Simulation summary

We ran r2SCAN+SOC on Pd₃ZnIn₂ [P4/mmm] and found that its electronic density of states near the Fermi level (within about 0.2 eV) is 0.337 states/eV per atom.
When Sc₂Pt₂Ga₃Al(0 1 0) [Cm] (4.2 Å slab) is calculated with GGA-PBEsol, the electronic density of states near the Fermi level (within about 0.2 eV) is 0.772 states/eV per atom.
We ran HSE06 hybrid DFT on Mg₃Pd₃Ga₂(0 0 1) [Cmcm] (13.1 Å slab) and found that its electronic density of states near the Fermi level (within about 0.2 eV) is 0.285 states/eV per atom.
We ran HSE06 hybrid DFT on the (100) surface of UBN [Cmcm] (5.3 Å film) and found that its electronic density of states near the Fermi level (within about 0.2 eV) is 0.447 states/eV per atom.
When a (0001)-oriented surface of Co (cobalt) [R3̄m] (14.7 Å slab) is calculated with r2SCAN meta-GGA, the electronic density of states near the Fermi level (within about 0.2 eV) is 0.793 states/eV per atom and the largest on-site spin moment is 2.127 μB.
We ran LDA+SOC on the (110) surface of Y2TeSe [P4mm] (14.5 Å film) and found that its electronic density of states near the Fermi level (within about 0.2 eV) is 0.530 states/eV per atom.
When BaIn₂Ga₂ [I4/mmm] is calculated with GGA-PBEsol, the electronic density of states near the Fermi level (within about 0.2 eV) is 0.245 states/eV per atom.
We ran r2SCAN meta-GGA on Ti2Ni3Cu [P-3m1] and found that its electronic density of states near the Fermi level (within about 0.2 eV) is 0.850 states/eV per atom.
When Rh₈Ni [I4/mmm] is calculated with HSE06 hybrid DFT, the electronic density of states near the Fermi level (within about 0.2 eV) is 1.079 states/eV per atom.
When MgIn₂P₂(101̄0) [P6₃/mmc] (6.8 Å slab) is calculated with DFT-LDA, the electronic density of states near the Fermi level (within about 0.2 eV) is 0.823 states/eV per atom.
When Au₉Sn [C2/m] is calculated with r2SCAN meta-GGA, the electronic density of states near the Fermi level (within about 0.2 eV) is 0.288 states/eV per atom.
We ran r2SCAN+D3(BJ) on LaPtInGa₂(1 0 0) [P4/nmm] (4.4 Å slab) and found that its electronic density of states near the Fermi level (within about 0.2 eV) is 0.430 states/eV per atom.